Simulation summary

Formula, Space group, Method, Result
Cu6MnHfSb6F42, R-3, r²SCANh, mass density 4.32 g/cm3; decomposition energy ΔEd (compound minus competing phases) 89 meV per atom
Rh4CuIn5, P4/m, r²SCAN+rVV10, mass density 10.70 g/cm3; decomposition energy ΔEd (compound minus competing phases) 58 meV per atom; atomization energy per atom 4.47 eV atom⁻¹; DOS(EF) 0.41 per eV per atom